DFT results

| compound | symmetry | method | density of states at the Fermi energy [per eV per atom] |
|---|---|---|---|
| YbPd2Si | Pnma | DFT (r2SCAN) | 1.39 |
| V4MoMn | P4/mmm | DFT (r2SCAN) | 0.91 |
| PuNi3-type GdCo3 | - | DFT (r2SCAN) | 0.78 |
| Zr2V3Co | R-3m | DFT (r2SCAN) | 0.60 |
| Sr6Ag5 | Immm | DFT (r2SCAN) | 0.85 |
| Ti4Ir5In | P4/mmm | DFT (r2SCAN) | 1.01 |
| Hf3FeRu2 | P4/mmm | DFT (r2SCAN) | 0.24 |
| Y3Ag4SnS8 | R-3m | DFT (r2SCAN) | 0.092 |
| K2RhOs3O12 | R-3m | DFT (r2SCAN) | 0.36 |
| Co3PtAl4 | P4/mmm | DFT (r2SCAN) | 0.24 |
| La2PdIn8 | P4/mmm | DFT (r2SCAN) | 0.43 |
| ScTaAl | P4/nmm | DFT (r2SCAN) | 0.50 |
| ErAgSi | P-62m | DFT (r2SCAN) | 0.13 |
| Pu3Br3F5 | P-62m | r²SCAN+U | 0.89 |
| Sc6AlP2Se3 | C2/m | DFT (r2SCAN) | 0.32 |
| La2MgIr4As3 | P-4m2 | DFT (r2SCAN) | 0.34 |
| Cu4AgAu | F-43m | DFT (r2SCAN) | 0.30 |
| SrAg4Ga | Cmmm | DFT (r2SCAN) | 0.34 |
| LaNi6Al6 | Immm | DFT (r2SCAN) | 0.56 |
| Ni5B16 | Pmma | DFT (r2SCAN) | 0.23 |
| Zn11AlSn | C2/m | DFT (r2SCAN) | 0.27 |
| Ba2Pd6AuGe | C2/m | DFT (r2SCAN) | 0.33 |
| IrBi2 | P21/c | r²SCAN+rVV10 | 0.071 |
| Zr2CuZn | P4/mmm | DFT (r2SCAN) | 1.07 |
| Pd12Cu3Ag | P4/mmm | DFT (r2SCAN) | 1.13 |
| La2Au4Ga3Si | P-4m2 | DFT (r2SCAN) | 0.46 |
| RbTaTe3 | P63/mmc | r²SCAN+rVV10 | 0.39 |
| FrZn3F9 | P6/mmm | DFT (r2SCAN) | 0.37 |
| ScHfCoCu | F-43m | DFT (r2SCAN) | 0.52 |
| Sr4CaFe5O15 | P4/m | r²SCAN+U | 0.099 |
| Sr13Al6Si8O | C2/m | DFT (r2SCAN) | 0.23 |
| Ru2HfGa | P4/mmm | DFT (r2SCAN) | 0.50 |